Computed values

arsenic dangling bond backed by one indium and two gallium atoms in the vicinity of the Al2O3/In0.5Ga0.5As(110) interface, 1.1 Å into the In0.5Ga0.5As from interface 2, the lower (110) face of In0.5Ga0.5As against Al2O3, total charge 0, reaction: As-H + H2O → As-OH + H2 / HISS (remark: one path at one site in one model; an end point may not be fully relaxed; not checked against measurements) / energy of the final state relative to the neutral passivated site alone and H2O in the gas: 0.65 eV